First-principles data

When SrPbTi₂O₆ (space group P4/mmm) is calculated with RPBE (remark: doubtful), the hole mass (harmonic mean over directions) is 1.496 m_e.
When BaCaF₄ (space group R-3m) (+1.5% (11-20) biaxial strain) is calculated with PBE (remark: doubtful), the hole mass (harmonic mean over directions) is 3.639 m_e.
When Ga₅AlN₆ (space group P31m) (uniaxial strain ε = -2% along [11-20]) is calculated with PBE, the hole mass (harmonic mean over directions) is 0.485 m_e, the energy relative to the unstrained cell is 4.185 meV/atom and the uniaxial stress, positive in tension is -5.669 GPa.
When RbBiO₂ (space group R-3m) is calculated with PBE, the hole mass (harmonic mean over directions) is 1.931 m_e.
We ran PBE on a 2D sheet of ScSbSeSTe (biaxially strained in plane by +1%) and found that its hole mass (harmonic mean over directions) is 0.574 m_e, its energy relative to the unstrained cell is 1.534 meV/atom and its mean in-plane stress, positive in tension is 0.918 N/m.
We ran PBE+U on ScCuS₂ (space group P3m1) and found that its hole mass (harmonic mean over directions) is 0.507 m_e.
When Cu₃In₂AlO₆ (space group C2/m) (uniaxial strain ε = +2% along [100]) is calculated with PBEsol (remark: doubtful), the hole mass (harmonic mean over directions) is 3.344 m_e.
We ran PBE on Al₂AsSb (space group P3m1) (uniaxial strain ε = -1% along [0001]) (remark: doubtful: the gap is so narrow that the bands may be inverted) and found that its hole mass (harmonic mean over directions) is 0.209 m_e.
When MgScTe₂I (space group P2/m) is calculated with PBE (remark: doubtful: the gap is so narrow that the bands may be inverted), the hole mass (harmonic mean over directions) is 0.369 m_e.
We ran PBEsol on Sc3Ga2AlN6 (space group Cm) (+1.6% biaxial strain in the (100) plane) and found that its hole mass (harmonic mean over directions) is 0.795 m_e.
We ran TPSS on AlBN₂ (space group R3m) (+2% equibiaxial strain in (0001), other strain components zero) and found that its hole mass (harmonic mean over directions) is 0.616 m_e, its energy relative to the unstrained cell is 11.41 meV/atom and its mean in-plane stress, positive in tension is 10.87 GPa.
We ran r²SCAN+SOC on SnWO₅ (space group Pmc2₁) (uniaxial strain ε = +2% along [001]) and found that its hole mass (harmonic mean over directions) is 5.100 m_e, its energy relative to the unstrained cell is 0.681 meV/atom and its uniaxial stress, positive in tension is 0.694 GPa.